Simulation summary

transition-state theory on rev-vdW-DF2//r2SCAN+rVV10 (no better than guessing on published processes) run on uncovered Mo(110) compared with hydroxyl-covered monoclinic ZrO₂(1̄11), bridging OH density 4.5 nm⁻², initial uptake of bis(cyclopentadienyl)dihydridomolybdenum with no inhibitor, P_prec = 10 Pa (remark: this method missed its lab check on sticking probabilities; first steps on ideal surfaces, not a film's selectivity; this approach missed its lab check on selectivity; uptake on Mo(110) may be too high) finished: log10 of the uptake rate ratio of Mo(110) to ZrO₂ at 150 °C = 12.9, log10 of the uptake rate ratio of Mo(110) to ZrO₂ at 250 °C = 11.4, log10 of the uptake rate ratio of Mo(110) to ZrO₂ at 350 °C = 10.3